trigonal Zn₅MgSTe₅ (P3m1, trigonal)
functional: r²SCAN
elastic Debye temperature θ_D: 226.4 K

tetragonal In₃PAs₂ (I4̄m2, tetragonal)
functional: r2SCAN+rVV10
elastic Debye temperature θ_D: 263.4 K

tetragonal Ru₂MoTi (P4/mmm, tetragonal)
functional: PBEsol
elastic Debye temperature θ_D: 455.9 K

orthorhombic InS (Pnnm, orthorhombic)
functional: PBEsol
elastic Debye temperature θ_D: 227.5 K

trigonal Nb₂CO (P3m1, trigonal)
functional: PBE
elastic Debye temperature θ_D: 365.8 K

tetragonal ZrSi₄C₅ (I4̄, tetragonal)
functional: PBEsol
elastic Debye temperature θ_D: 746.9 K

Sc2InAl2N5 (R-3m)
functional: PBEsol
elastic Debye temperature θ_D: 802.3 K

B2 RhAl (Pm-3m)
functional: PBE
elastic Debye temperature θ_D: 472.7 K